Computed values

r2SCAN+U predicts that CoAm₂(SO₄)₂(TeO₃)₂ (P1̄, #2) has a 5s orbital population per Te atom (occupied states) of 1.3, a normalized first moment of the occupied Te 5s projected density of states about the VBM of -9.37 eV, a 5p orbital population per Te atom (occupied states) of 1.9, a normalized first moment of the occupied Te 5p projected density of states about the VBM of -5.38 eV, a 3p orbital population per S atom (occupied states) of 1.2 and a normalized first moment of the occupied S 3p projected density of states about the VBM of -8.05 eV.

r2SCAN+U gives RbCe₂Br₆ (C2/c, #15) a 4p orbital population per Br atom (occupied states) of 5.4 and a normalized first moment of the occupied Br 4p projected density of states about the VBM of -5.19 eV.

r2SCAN predicts that WPt₅Zn₄ (P4/mmm, #123) has a 5d orbital population per W atom (occupied states) of 4.9, an occupied W 5d band centre relative to E_F of -3.30 eV, a 5d orbital population per Pt atom (occupied states) of 9.2, an occupied Pt 5d band centre relative to E_F of -3.72 eV, a 3d orbital population per Zn atom (occupied states) of 10 and an occupied Zn 3d band centre relative to E_F of -7.48 eV.

r2SCAN+rVV10 gives cadmium phosphorus triselenide (C2/m, #12) a 4d orbital population per Cd atom (occupied states) of 10, a normalized first moment of the occupied Cd 4d projected density of states about the VBM of -8.20 eV, a 3p orbital population per P atom (occupied states) of 3.0, a 4p orbital population per Se atom (occupied states) of 4.6 and a normalized first moment of the occupied Se 4p projected density of states about the VBM of -2.53 eV.

r2SCAN+U gives K₂Ba₂NpO₆ (C2/m, #12) a 5f orbital population per Np atom (occupied states) of 3.6, a normalized first moment of the occupied Np 5f projected density of states about the VBM of -1.04 eV, a 2p orbital population per O atom (occupied states) of 4.9 and a normalized first moment of the occupied O 2p projected density of states about the VBM of -1.50 eV.

r2SCAN+rVV10 gives Cs₃KCdCl₆ (R3̄c, #167) a 5p orbital population per Cs atom (occupied states) of 6.0, a normalized first moment of the occupied Cs 5p projected density of states about the VBM of -5.79 eV, a 3p orbital population per K atom (occupied states) of 6.0, a normalized first moment of the occupied K 3p projected density of states about the VBM of -11.09 eV, a 4d orbital population per Cd atom (occupied states) of 10 and a normalized first moment of the occupied Cd 4d projected density of states about the VBM of -6.15 eV.

r2SCAN+rVV10 predicts that Y2BiGaS6 (P21/m) has a 4d orbital population per Y atom (occupied states) of 1.7, a 6s orbital population per Bi atom (occupied states) of 1.9, a normalized first moment of the occupied Bi 6s projected density of states about the VBM of -9.84 eV, a 6p orbital population per Bi atom (occupied states) of 2.1, a 4s orbital population per Ga atom (occupied states) of 0.9 and a normalized first moment of the occupied Ga 4s projected density of states about the VBM of -7.23 eV.

r2SCAN predicts that Na4Zn2GeSi (Amm2) has a 3d orbital population per Zn atom (occupied states) of 10, an occupied Zn 3d band centre relative to E_F of -7.52 eV, a 4s orbital population per Ge atom (occupied states) of 1.7, an occupied Ge 4s band centre relative to E_F of -7.96 eV, a 4p orbital population per Ge atom (occupied states) of 4.0 and an occupied Ge 4p band centre relative to E_F of -1.72 eV.